Computed values

Boltzmann equation in the hybrid HSE06 predicts that copper platinum fluoride (CuPtF6) [P-1, No. 2] (temperature: 300) has an average frequency-normalised phonon broadening at 300 K at the HSE06 level of 4.5 % and a proportion of lattice thermal conductivity due to interband phonon tunnelling at 300 K (Boltzmann transport, HSE06) of 10.40 %.